interstitial O in the subsurface of Al/Ni-terminated NiAl(110), 7 O* per cell, areal density 10.0 nm⁻², weakest-binding one moved to its minimum-energy site in the first 2.15 Å under the surface, other O* staying adsorbed
functional: r2SCAN+rVV10 on rescaled rev-vdW-DF2 geometries
remark: the same calculation in rev-vdW-DF2 missed its lab check on pure metals
energy with respect to surface-adsorbed O: 0.88 eV

subsurface O interstitial at the Si-terminated CoSi₂(111) surface, 2 O* per cell, areal density 4.0 nm⁻², weakest-binding one moved to its minimum-energy site in the first 2.58 Å under the surface, other O* staying adsorbed
functional: rev-vdW-DF2
remark: this method missed its lab check on pure metals; the thin clean slab is slightly more stable with its upper planes slid
energy with respect to surface-adsorbed O: 1.45 eV

subsurface interstitial O under the Ni-terminated δ-Ni2Si(100) surface, axes b < a < c, the most weakly bound atom of an adsorbed layer of 5.7 O atoms/nm² (3 per cell), with the others left on the surface, most stable site 2.15 to 4.3 Å deep
functional: rev-vdW-DF2
remark: this method missed its lab check on pure metals; reference state: metastable, as a structure with a displaced host atom lies lower
energy with respect to surface-adsorbed O: 2.22 eV